Simulation summary

otherwise H-terminated Ge(001)-(2×1) with a top layer of Si, reaction Cl* + H* → HCl(g) (recombinative desorption) at neighbouring atoms of two dimers in one row (Si-Cl and Si-H), surface supercell of 2.56 nm² by transition-state theory on rev-vdW-DF2//r2SCAN+rVV10 (remark: r2SCAN+rVV10 missed its lab check on barriers; a state with two lone dangling bonds may have a lower, spin-polarized form; the products lie above the transition state; the saddle may be that of another motion) → log10 of k in 1/s for the activated step at a temperature of 300 °C -9.2, log10 of k in 1/s for the activated step at a temperature of 400 °C -5.9, log10 of k in 1/s for the activated step at a temperature of 500 °C -3.3
a-SiO₂ (4.1 OH/nm²), etch step (*O)2SiF2 + HF(g) + MeOH(g) → (*O)SiF3 + *OH + CH3OH(g) (HF breaking the Si-O back bond, with MeOH as the proton's relay; once the site has reacted with 1 HF), Si center, neighbors before reaction F (1.57 Å), F (1.58 Å), O (1.60 Å) and O (1.61 Å), scission of the 1.61 Å bond, 1.45 nm² cell by transition-state theory on rev-vdW-DF2//r2SCAN+rVV10 (remark: r2SCAN+rVV10 missed its lab check on barriers; a higher saddle may lie on the way; one patch of a glass that a learned potential made; one site of one small amorphous model; the products lie above the transition state; the surface is metastable, as it has a lower form) → log10 k (k in s⁻¹, reaction from the adsorbed state, 25 °C) 1.3, log10 k (k in s⁻¹, reaction from the adsorbed state, 250 °C) 5.7, log10 k (k in s⁻¹, reaction from the adsorbed state, 600 °C) 8.0
H-saturated Si(100)-2×1 (two H per dimer, one on each Si), reaction Si-H* + Si2H6 → Si-SiH3* + SiH4 (ligand exchange on a hydrogen-ended surface), simulation cell of area 1.18 nm² by transition-state theory on HSE06-D3(BJ)//r2SCAN+rVV10 with a CCSD(T) cluster correction (remark: not checked against measurements) → base-10 logarithm of the forward reaction rate constant (s⁻¹) from the adsorbed complex at 300 °C -10.2, base-10 logarithm of the forward reaction rate constant (s⁻¹) from the adsorbed complex at 400 °C -6.8
beta-Si₃N₄ (0001) surface, 6.0 NH₂/nm² + 6.0 NH/nm², reaction N-H* + SiMe3Cl → N-SiMe2Cl* + CH4 (first ligand exchange), surface supercell of 1.50 nm² by transition-state theory on HSE06-D3(BJ)//r2SCAN+rVV10 (remark: r2SCAN+rVV10 missed its lab check on barriers; a higher saddle may lie on the way) → log10 of the surface reaction rate constant in s⁻¹, starting from the adsorbed state, at 300 °C -7.8, log10 of the surface reaction rate constant in s⁻¹, starting from the adsorbed state, at 400 °C -5.1